Simulation summary

[B3LYP-D4/C-PCM with no outer waters] [TaO(C₂H₃O₂)(OH)₄]²⁻(aq), distorted octahedral, singlet, ligand bound by 1 carboxyl O; ligand, in any protonation state: acetate: internuclear distance between the most positively charged H and the O bonded to it = 0.967 Å, zero-point energy = 272.2 kJ mol⁻¹, co-ordination number of the tantalum centre = 6